Crystal & Space group & System & Method & Remark & Result \\
\hline
InAlAs2 & R3m & C on As's site, site 3a at 0 0 0.62 & HSE & - & acceptor ionization energy (0/1-) 0.04 eV; (0/1-) acceptor level below the conduction band 1.34 eV \\
zinc-blende gallium antimonide & F4̄3m & Na interstitial migration, +1 charge state & r²SCAN & - & ΔE_m for 3D migration 0.94 eV \\
WCu₂O₄ & P1̄ & Hᵢ defect & r²SCAN with HSE06 band edges & - & number of unpaired electrons per defect of charge +1 0.00; number of unpaired electrons per defect of charge 0 1; number of unpaired electrons per defect of charge -1 0.00 \\
V₂SrO₅ & Pmmn & - & r²SCAN+U & - & magnetic moment per atom 0.00 μ_B/atom \\
monoclinic HfO2 & P21/c & Sc on Hf's site next to Sc on Hf's site & r²SCAN & - & (0/2-) transition level above the valence band 0.41 eV \\
corundum aluminium oxide & R3̄c & Zn interstitial migration, +2 charge state & r²SCAN & - & ΔE_m for 3D migration 2.22 eV \\
Y2Ni2In & P4/mbm & (100) surface, ending in Y over Ni & r²SCAN & - & outward shift δz of outer Y atoms with respect to mid-slab -0.12 Å \\
orthorhombic perovskite lanthanum indate & - & Mg_{La} defect & r²SCAN with HSE06 band edges & - & number of unpaired electrons per defect of charge +1 0.00; number of unpaired electrons per defect of charge 0 1; number of unpaired electrons per defect of charge -1 0.00 \\
FeAg₃F₈ & P1 & - & r²SCAN & - & magnetic moment per atom 0.00 μ_B/atom \\
beta-silicon nitride & P6₃/m & nearest-neighbor Al_{Si}–C_{Si} pair & HSE & the host may rearrange around Al_Si–C_Si(+1) & (1+/0) donor level above the valence band 0.14 eV; donor ionization energy (1+/0) 5.64 eV \\
chiolite Al₃Na₅F₁₄ & - & (100) surface plane, top layer half a layer of F, then 2 Na & r²SCAN & - & specific surface energy 0.69 J/m2 \\
Bi₂SrO₄ & C2/m & Cl_{O} defect, Wyckoff position 4i (0.21, 0, 0.85) & r²SCAN+rVV10 with HSE06 band edges & further charges may be stable & (1+/1-) transition level above the valence band 3.07 eV; (1+/1-) transition level below the conduction band 0.66 eV \\
cubic Y₃KF₁₀ & - & Ba_{K} defect & HSE & further charges may be stable & (1+/1-) transition level above the valence band 8.15 eV; (1+/1-) transition level below the conduction band 1.01 eV \\
InIrSe3 & R-3 & (0001) surface, ending in half a plane of In over 3 Se & r²SCAN+rVV10 & - & electron work function 4.95 eV \\
In2O3 & Ia-3 & Fe migration by the vacancy mechanism, bixbyite, on In's site, paired with a vacancy of In, charge -3, unpaired electrons: 5 & HSE & - & ΔE_m for 3D migration 1.88 eV; highest saddle-point energy for solute jumps 1.75 eV \\
apatite-type Sr₁₀P₆O₂₄S & - & (0001) surface plane, top layer Sr, then 3 O, from the bulk band edges & r²SCAN & - & E_vac − E_CBM 0.15 eV \\
double perovskite MoMgBa₂O₆ & - & F_{O} defect & r²SCAN with HSE06 band edges & further charges may be stable & number of unpaired electrons per defect of charge +1 0.00; number of unpaired electrons per defect of charge 0 1 \\
Cu3Au-type Cu₃Pt & - & (111) surface plane, top layer Cu3Pt, then Cu3Pt & r²SCAN & - & specific surface energy 1.61 J/m2 \\
Ga₂NiLa₅ & Pbam & (010) surface plane, top layer half a layer of LaNi, then La & r²SCAN & - & outward shift δz of outer La atoms with respect to mid-slab -0.15 Å; outward shift δz of outer Ni atoms with respect to mid-slab -0.79 Å \\
h-BN & P63/mmc & Re on B's site & r²SCAN+rVV10 with HSE06 band edges & - & number of unpaired electrons per defect of charge +2 2; number of unpaired electrons per defect of charge +1 1; number of unpaired electrons per defect of charge 0 0.00; number of unpaired electrons per defect of charge -1 1; number of unpaired electrons per defect of charge -3 1 \\
ordered Cd₀.₂Zn₀.₈O & I4̄m2 & Al_{Zn} defect, Wyckoff position 4e at (0, 0, 0.39) & r²SCAN with HSE06 band edges & Its formation energy is below zero at every Fermi level, so either the crystal takes up this defect in bulk, or a competing phase that would limit it isn't listed & (1+/0) donor level above the valence band 1.86 eV; donor ionization energy (1+/0) 0.02 eV \\
barium copper sulfur fluoride & P4/nmm & (102) surface plane, top layer CuF, then Ba & r²SCAN & - & outward shift δz of outer Cu atoms with respect to mid-slab -0.53 Å; outward shift δz of outer F atoms with respect to mid-slab 0.14 Å \\
Ta₂Ti₄C₅ & C2/m & (001) surface plane, top layer half a layer of C, then Ti₂Ta & r²SCAN & - & outward shift δz of outer C atoms with respect to mid-slab -0.19 Å \\
C₂₂H₁₈CoN₂O₁₀ & P1̄ & - & r²SCAN+rVV10 & - & net moment μ_net of the free-standing layer 3 μB per formula unit; single-layer thickness (outermost atoms, center to center) 5.07 Å; interlayer d-spacing of the bulk 3.09 Å; closest interlayer contact distance 1.54 Å \\